Computed values

Ge4SF6 in R3 / HSE06+D3(BJ) / atomic volume: 18 Å^3/atom
zinc-blende BeSe, biaxially strained by +3% in the (001) plane / r2SCAN / atomic volume: 18 Å^3/atom
BiSnCu in F-43m, under 3 GPa pressure / HSE12 / atomic volume: 23 Å^3/atom
WMoVCrC2 in P4mm / PBEsol / atomic volume: 11 Å^3/atom
Cu5Au3 in Cmmm, under 12 GPa pressure / HSE06 / atomic volume: 13 Å^3/atom
ZrY2N3 in P-3m1, under 4 GPa pressure / PET-OMAD-S (machine-learned potential) / atomic volume: 13 Å^3/atom
RbCsSiH6 in F-43m / MACE-MPA-0 (machine-learned potential) / atomic volume: 17 Å^3/atom
Nb3Mo5 in P4/mmm / r2SCAN / atomic volume: 16 Å^3/atom